Within PBEsol, trigonal ordered Fe3AlSn0.5Si1.5 in P3m1 is found to have a magnetic moment of 0.7 Bohr magnetons per atom. AgCuCoSn in F-43m was studied in LDA, where its magnetic moment equals 0.1 Bohr magnetons per atom. Within PBE, monoclinic Co1 Fe3 Ni2 in C2/m (under biaxial strain of +3% in the (001) plane) is found to have a magnetic moment of 1.8 Bohr magnetons per atom. Within LDA, LaMnAg2 in P4/mmm is found to have a magnetic moment of 1.0 Bohr magnetons per atom. Within PBEsol, trigonal O6 Sc1 Ti2 Y1 in P3m1 is found to have a magnetic moment of 0.2 Bohr magnetons per atom. Within rSCAN, hexagonal Mo1 Re1 Se4 in P-6m2 is found to have a magnetic moment of 0.2 Bohr magnetons per atom. Within PBE+U, a nanosheet of Br2 Fe1 Ga1 O2 is found to have a magnetic moment of 0.0 Bohr magnetons per atom. Within PBE+U, tetragonal Ba1 Gd2 O5 Pb1 in P4/mbm is found to have a magnetic moment of 1.6 Bohr magnetons per atom. Within rev-vdW-DF2, hexagonal F2 Mo1 P2 V1 in P-6m2 is found to have a magnetic moment of 0.1 Bohr magnetons per atom. rhombohedral Cr3 Fe1 Si4 in R3 (biaxially strained by +3.6% in the (0001) plane, cell otherwise fixed) was studied in PBE, where its magnetic moment equals 0.4 Bohr magnetons per atom. CoCr2As2O10 in P21/c was studied in PBE+U, where its magnetic moment equals 0.1 Bohr magnetons per atom. Within PBEsol, trigonal Mn8 Si1 Zr3 in P3m1 (under uniaxial strain of -1.2% in the [0001] direction) is found to have a magnetic moment of 0.0 Bohr magnetons per atom.